Simulation summary

- PdPt2Bi2 [R-3m, #166]: r²SCAN electric field gradient V_zz at Pt -4.52 ×10²¹ V/m², EFG asymmetry parameter η at the Pt site 0.00
- Ta2Pd6Pt [C2/m, #12]: r²SCAN EFG asymmetry parameter η at the Ta site 0.97, highest nuclear quadrupole resonance frequency of tantalum 39.8 MHz, electric field gradient V_zz at Pt -18.9 ×10²¹ V/m², EFG asymmetry parameter η at the Pt site 0.53
- TaPd6In [P4/mmm, #123]: r²SCAN width of the energy range where the principal components of Re ε differ in sign 0.00 eV
- SrCo2Ga [R-3m]: r2SCAN+SOC anisotropy constant K -0.017 MJ/m³, magnetic anisotropy energy (MAE) -0.0042 meV per magnetic atom
- LaAuInGa2 [Imm2, #44]: r²SCAN electric field gradient V_zz at Au -4.99 ×10²¹ V/m², EFG asymmetry parameter η at the Au site 0.45
- La6OsPt2Cl3 [C2/m, #12], 189Os Mössbauer parameters: r2SCAN+rVV10 Os Mössbauer quadrupole coupling constant e²qQ -8.80 mm/s, electric field gradient V_zz at Os -12.4 ×10²¹ V/m², EFG asymmetry parameter η at the Os site 0.13
- SrCa3Te4 [Cmmm], interstitial Sr, in the growth that favours it most: r2SCAN+rVV10 with HSE06 band edges (remark: further charges may be stable) formation energy in the +2 charge state with the Fermi level at the valence band maximum -0.69 eV, formation energy in the +1 charge state with the Fermi level at the valence band maximum 1.46 eV, formation energy in the 0 charge state with the Fermi level at the valence band maximum 3.73 eV
- Cs2HgMnCl6 [Fm-3m, #225]: r2SCAN+SOC Mn orbital moment for magnetization along the c axis 0.003 μ_B, m_orb(Mn) for M ∥ b 0.003 μ_B
- Ti64W6B30 metallic glass: r²SCAN (remark: a learned potential made the glass; the density missed its lab check) Young's modulus 157.763 GPa, mean coordination by solid-angle shells 11.657, mean bond length by solid-angle shells 2.665 Å
- P-6c2 BaTiSi3O9(0001) on R-3m Bi2Te2Se(0001): r2SCAN+rVV10 with HSE06 band edges (remark: this method missed its lab check) ΔE_c (BaTiSi3O9 relative to Bi2Te2Se) 2.17 eV
- TlCe2Se6 [Immm]: r2SCAN+rVV10 Bader volume averaged over Tl sites 30.9 Å^3, Bader volume averaged over Ce sites 19.4 Å^3, Bader volume averaged over Se sites 30.7 Å^3
- TaNiB2 [Pnma], holes: HSE06+SOC 300 K Seebeck coefficient when doped to 1e+18 carriers per cubic centimeter 4 μV/K, 300 K Seebeck coefficient when doped to 1e+21 carriers per cubic centimeter 6 μV/K